First-principles data

We ran RPBE on a single Cu adatom on fcc Co(100) and found that its shortest adatom–Co bond length at the saddle point of the hop with the lowest activation energy is 2.37 Å, its Δz from the clean surface's topmost atom, at the saddle point of the hop with the lowest activation energy is 1.95 Å, its Bader charge at the transition state of the lowest-barrier hop is -0.04 e and its magnitude of the adatom's Hirshfeld spin moment at the transition state of the lowest-barrier hop is 0.06 Bohr magnetons.